Computed values

We ran r2SCAN+rVV10 on Zn15SnTe16(321) surface (I-43m, no. 217) (remark: perhaps lowered by a distortion) and found that its surface formation energy is 0.45 J/m². We ran r²SCAN on AlZrF7(10-2) surface (P2_1/c, no. 14) and found that its surface formation energy is 0.82 J/m². We ran r²SCAN on Tl2Cd23Be5S30(11-1) surface (P1, no. 1) and found that its surface formation energy is 0.43 J/m². We ran r²SCAN on BeSnP2(102) surface (I-42d, no. 122) and found that its surface formation energy is 1.04 J/m². When TlSnSbO6(0001) surface (P312, no. 149) (differently terminated) is calculated with r²SCAN (remark: may be polar), the surface formation energy is 1.52 J/m². When Sc2W5B7(010) surface (Cmcm, no. 63) is calculated with r²SCAN, the surface formation energy is 3.31 J/m². We ran r²SCAN on the (120) surface of SrLaRu2O6 (Pmn21) and found that its surface formation energy is 1.38 J/m². We ran r²SCAN on the (201) surface of CoAl6 (Cmcm) (no spin) and found that its surface formation energy is 1.08 J/m².